First-principles data

r²SCAN, from the Fermi surface predicts that Co2Si-type Fe$_2$P has a mean intraband plasma frequency of 1.55 eV.
r²SCAN+D4, from the Fermi surface predicts that hexagonal RhLi$_3$ (P6/mmm) has a mean intraband plasma frequency of 5.14 eV.
r²SCAN, from the Fermi surface gives monoclinic Al$_3$Ni$_5$Hf$_5$Sb$_2$ (C2) a mean intraband plasma frequency of 1.19 eV.
r²SCAN, from the Fermi surface predicts that rhombohedral PtTe (R-3m) has a mean intraband plasma frequency of 6.33 eV.
r²SCAN, from the Fermi surface gives L12 TaCo3 (Pm-3m) a mean intraband plasma frequency of 4.10 eV.
PBE, from the Fermi surface predicts that tetragonal AlAgRe (P4/nmm) has a mean intraband plasma frequency of 4.02 eV.
r²SCAN+rVV10, from the Fermi surface predicts that trigonal In$_3$Hf$_2$CCl$_2$ (P-3m1) has a mean intraband plasma frequency of 4.92 eV.
r²SCAN, from the Fermi surface gives Lu3Ru2Ge3 (Cmcm) a mean intraband plasma frequency of 2.30 eV.
PBEsol, from the Fermi surface gives tetragonal InSrN (P4/nmm) a mean intraband plasma frequency of 3.77 eV.
r²SCAN+rVV10, from the Fermi surface gives monoclinic Ti$_4$AgS$_8$ (P2/m) a mean intraband plasma frequency of 2.26 eV.
r²SCAN, from the Fermi surface gives hexagonal PdMnGe (P-62m) a mean intraband plasma frequency of 4.11 eV.
r²SCAN, from the Fermi surface predicts that monoclinic Ni$_4$Ta$_3$P$_4$ (Pm) has a mean intraband plasma frequency of 2.23 eV.
r²SCAN, from the Fermi surface gives Ti2Mo2AlC3 (P63/mmc) a mean intraband plasma frequency of 2.76 eV.
r²SCAN, from the Fermi surface predicts that hexagonal InCuY (P-62m) has a mean intraband plasma frequency of 3.65 eV.
r²SCAN, from the Fermi surface predicts that trigonal Cu$_2$CaBaP$_2$ (P-3m1) has a mean intraband plasma frequency of 1.46 eV.
r²SCAN+rVV10, from the Fermi surface gives SrPr4Pt5 (Cmcm) a mean intraband plasma frequency of 4.06 eV.
r²SCAN, from the Fermi surface gives Zr3Mo3SiP2 (P-62m) a mean intraband plasma frequency of 2.53 eV.
r²SCAN+rVV10, from the Fermi surface predicts that ThAsSe (P4/nmm) has a mean intraband plasma frequency of 4.94 eV.
r²SCAN+rVV10, from the Fermi surface predicts that rhombohedral RhPtTe$_2$ (R3m) has a mean intraband plasma frequency of 5.98 eV.
r²SCAN, from the Fermi surface predicts that TcMnAs (P-62m) has a mean intraband plasma frequency of 2.14 eV.
r²SCAN, from the Fermi surface predicts that Nb5B8F2 (P-3m1) has a mean intraband plasma frequency of 5.32 eV.
PBE, from the Fermi surface predicts that NiAs-type ZrTe has a mean intraband plasma frequency of 2.66 eV.
r²SCAN, from the Fermi surface predicts that ZrNbCAs (P-3m1) has a mean intraband plasma frequency of 3.12 eV.
r²SCAN+rVV10, from the Fermi surface gives CaCu5-type Cu$_5$La a mean intraband plasma frequency of 5.06 eV.